| Crystal | Case | Theory | Remark | Transition level above valence band of Si (+4/0) [eV] |
|---|---|---|---|---|
| an O vacancy with added 2 H near the interface of SiO2 on Si(001) (model 3) | 5.6 Å into the amorphous SiO2 from interface 1 | TASK | one site in one model; one charge is only metastable; the passivant doesn't stay bonded at the defect; includes a wider rearrangement of the stack; its rebonding leaves an atom further out short of a bond; the defect moves or rebonds away from this site; the same calculation in HSE06 missed its lab check | -1.90 |